{"formula": "low-density amorphous InGaZnO₄ (5.53 g/cm³)", "case": "Zn atom (neighbours O at 1.95 and 2.02 Å; H at 1.75 Å; nearest metal In at 2.54 Å; 1.55 Å from the defect) at an O vacancy holding one H (charge -1; as H on metal; the missing O was bonded to 2 In, 1 Ga and 1 Zn; nearest metals Zn at 1.6 Å, In at 2.0 Å, In at 2.7 Å, Ga at 3.3 Å and Zn at 3.4 Å)", "xc": "r2SCAN ΔSCF", "remark": "not checked against measurements; a learned potential made the glass; metals trap two of the electrons, and in HSE06 such forms are almost never as stable as charge +1; includes a lasting rearrangement of the glass; without the cell's charged background, about 0.2 eV higher per unit of positive charge", "Zn 2p BE shift vs. mean Zn BE of the defect-free film [eV]": 0.24}